First-principles data

- rhombohedral In4GaAs2Sb3 in R3m: PET-OMAD-S (machine-learned potential) enthalpy of formation -0.1 eV atom⁻¹
- orthorhombic YSc4N5 in Immm: r2SCAN meta-GGA longest center-to-vertex distance in the N coordination polyhedron 2.374 angstrom
- monoclinic GeSi2N4 in P21/m: GGA-PBE calculated energy gap 3.5 eV
- orthorhombic FeNiCdZn in Pmm2, -2.4% (001) biaxial strain: revPBE total magnetic moment per atom 0.7 μB per atom